1. tetragonal AsF5Fr2O in No. 107, at 6 GPa: r2SCAN+D3(BJ) directionally averaged hole effective mass (harmonic mean) 1.641 m_0
2. rhombohedral Mn2O6TiZn in No. 146: r2SCAN (remark: doubtful) directionally averaged hole effective mass (harmonic mean) 2.832 m_0
3. orthorhombic CaHf3O9Pb2 in No. 65, at 4.5 GPa: r2SCAN (remark: doubtful) directionally averaged hole effective mass (harmonic mean) 1.642 m_0
4. trigonal Cu3FrS2 in No. 164: PBEsol directionally averaged hole effective mass (harmonic mean) 0.637 m_0, shear modulus (VRH average) 9.44 GPa, VRH-averaged elastic modulus E 24.38 GPa, elastic modulus C11 37.67 GPa, elastic modulus C12 12.25 GPa
5. monoclinic thiourea (CH4N2S) in No. 14: vdW-DF-C09 directionally averaged hole effective mass (harmonic mean) 2.931 m_0
6. cubic lithium hexafluoroplatinate(IV) (Li2PtF6) in No. 225: PBEsol (remark: doubtful) directionally averaged hole effective mass (harmonic mean) 2.965 m_0
7. monoclinic C8H8N2O2 in No. 15, at 3 GPa: HSE06+D3 (remark: doubtful) directionally averaged hole effective mass (harmonic mean) 2.648 m_0
8. tetragonal Cl2FSn in No. 139, at 2 GPa: PBEsol+D3(BJ) directionally averaged hole effective mass (harmonic mean) 0.433 m_0
9. orthorhombic B6NP5 in No. 25, (001) in-plane biaxial strain of +1.5%: LDA directionally averaged hole effective mass (harmonic mean) 0.302 m_0
10. trigonal O5Sc2Zn2 in No. 164: TASK (remark: doubtful) directionally averaged hole effective mass (harmonic mean) 1.388 m_0
11. triclinic BrClIY in No. 2, +1% [010] uniaxial strain, lateral dimensions fixed: rVV10 directionally averaged hole effective mass (harmonic mean) 3.769 m_0, ΔE vs. the undeformed cell 0.661 meV atom⁻¹, applied uniaxial stress (σ > 0 for tension) 0.675 GPa
12. Bi2S3 in P31c, +1.6% biaxial strain in the (0001) plane, other dimensions held: r2SCAN (remark: doubtful) directionally averaged hole effective mass (harmonic mean) 1.340 m_0